Compound  Case  Theory  Remark  Final-state (screening) part of the Al 2p3/2 shift (relative to the substrate's own line) [eV]
AlN(0001) with 75% F coverage relative to the top-layer Al sites  surface Al atom (bonded to 3 N; 1.9 Å below the adsorbate-free surface's top heavy atom) beside intact adsorbed InMe3, coverage 1.00 per nm²  r2SCAN ΔSCF on r2SCAN+rVV10 geometries  its lab check passed, but had no case like this; the slab has an unscreened polarization field; partly dissociated, with a bond stretched by over 18%; at best metastable, as a reacted form is lower; a bond of the surface opens  0.03